Calculated properties

## tetragonal NbHfPb2O6 in P4/mmm
GGA-PBEsol results
DOS within ~0.2 eV of E_F: 0.434 states/eV per atom

## monoclinic NbFeSe4 in P2/m, at a pressure of 3 GPa
r²SCAN+rVV10 results
DOS within ~0.2 eV of E_F: 0.575 states/eV per atom
degree of spin polarisation around E_F: 2.92 %
maximum atom-resolved spin moment: 1.928 μB